DFT results

When SiIN(C(CH3)(NCH3))(CH3)* → Me-amd* + SiI* on the Si-terminated CoSi2(111) surface (Me-amd: N,N'-dimethylacetamidinate) is calculated with r2SCAN+rVV10//rev-vdW-DF2 (remark: not checked against measurements), the ΔE_rxn (species adsorbed separately) is -0.06 eV.

When wurtzite Al0.75Sc0.25N with Ga on 8.33% of the cation sites ((0001) film at +1% biaxial strain, one quasi-random Al32Sc12Ga4N48 cell) is calculated with r2SCAN+rVV10, the density is 3.567 g cm⁻³, the effective IR-active phonon frequency for E ⊥ c is 605 1/cm and the effective IR-active phonon frequency for E ∥ c is 496 1/cm.

We ran HSE on an arsenic-on-oxygen substitution in baddeleyite-type HfO2 (O site with Hf coordination number 3 and average bond distance 2.08 Å, supercell moment 0 μB for charge +5, 1 μB for charge +4, metastable atomic arrangement for charge +4) (remark: it has rearranged away from the named sites; one charge is never the lowest (negative U); such energies were too low in their lab check) and found that its E_em^vert (e⁻ capture, initial q = +5) is 1.83 eV and its vertical excitation energy from the defect level to the CBM, initial charge state +4 is 5.23 eV.

We ran r²SCAN on S-adsorbed bcc W(100), 1 S atom per simulation cell (161 Å² surface supercell) (remark: not checked against measurements; the bare face reconstructs in this cell) and found that its fraction of reflected electrons with conserved in-plane wavevector is 0.72 and its interband reflection probability of electrons is 0.35.

When 1T-SnS2 (monolayer, free-standing), defect: F adatom is calculated with r2SCAN+rVV10 (remark: the same atoms are lower as another defect; not checked against measurements), the neutral defect formation energy referenced to F2 gas is -0.76 eV.

When a wurtzite Al0.67Sc0.33N(0001) capacitor with short-circuited Mo(110) electrodes (8 cation planes thick, ordered alloy with zigzag chains of the rarer cation, bcc Mo strained to fit the film, abrupt single-domain model, with 2/3 N added for each outermost cation at its top interface, polarized away from the top interface, planes counted from the interface that the polarization points away from) is calculated with r2SCAN+rVV10 (remark: not checked against measurements; an electrode reconstructed), the out-of-plane polar cation–anion displacement in cation layer 1 is 0.47 Å, the out-of-plane polar cation–anion displacement in cation layer 2 is 0.49 Å, the out-of-plane polar cation–anion displacement in cation layer 3 is 0.49 Å, the out-of-plane polar cation–anion displacement in cation layer 4 is 0.49 Å, the out-of-plane polar cation–anion displacement in cation layer 5 is 0.49 Å and the out-of-plane polar cation–anion displacement in cation layer 6 is 0.49 Å.

When an O atom (bonded to 1 In, 1 Ga and 1 Zn; 1.66 Å from the defect) at interstitial H (charge -1; as a hydroxyl; nearest metals In at 2.6 Å, In at 2.6 Å, Ga at 2.6 Å, In at 3.0 Å and In at 3.1 Å) in amorphous InGaZnO_x (In/Ga/Zn molar ratio 2/1/1) is calculated with LAK on r2SCAN geometries (remark: such values missed their lab check; a learned potential made the glass; it may ionize in a larger cell; metals trap two of the electrons, and in HSE06 such forms are almost never as stable as charge +1; includes a lasting rearrangement of the glass), the C_Q (e²qQ/h) of ¹⁷O is 1.41 MHz.

We ran RPBE + transition-state theory with a kT/h prefactor on a regular Al-Sn bond near the interface of amorphous Al2O3 on SnO(001) (0.7 Å into the SnO from interface 1, total charge 0, reaction: Al-Sn + H2O → Al-OH + H-Sn) (remark: one path at one site in one model; an end point may not be fully relaxed; not checked against measurements) and found that its log10 k_r (s⁻¹, ZPE-corrected, T = 125 °C) is -7.0 and its log10 k_r (s⁻¹, ZPE-corrected, T = 400 °C) is 1.4.